Simulation summary

1. extra hydrogen atom in an interstitial position near the boundary between Al2O3 (amorphous) and MoS2 (monolayer), at a depth of 0.3 Å inside the single-layer MoS2 measured from interface 2, with 1 O bond(s) in the +1 charge state and 1 S bond(s) in the -1 charge state: TASK (remark: one site in one model; one charge is only metastable; the same calculation in HSE06 missed its lab check) E(0/-1) − Ev, 1L-MoS2 1.88 eV
2. O vacancy with 2 La in place of 2 Hf beside it near the interface of amorphous HfO2 on monolayer MoS2, 1.1 Å into the a-HfO2 from interface 1: TASK (remark: one site in one model; one charge is only metastable; the defect moves or rebonds away from this site; a nearby site is lower; a lower state of another sort isn't counted; includes a wider rearrangement of the stack; involves a charge at which the stack's own anions bond to each other; the same calculation in HSE06 missed its lab check) E(+2/+1) − Ev, 1L-MoS2 -0.40 eV
3. extra hydrogen atom in an interstitial position near the boundary between SiO2 (amorphous) and MoS2 (monolayer), at a depth of 0.4 Å inside the single-layer MoS2 measured from interface 1, with 1 O bond(s) in the +1 charge state and 1 H bond(s) in the -1 charge state: TASK (remark: one site in one model; includes a wider rearrangement of the stack; the defect moves or rebonds away from this site; its depth differs with its charge; the same calculation in HSE06 missed its lab check) E(+1/-1) − Ev, 1L-MoS2 1.03 eV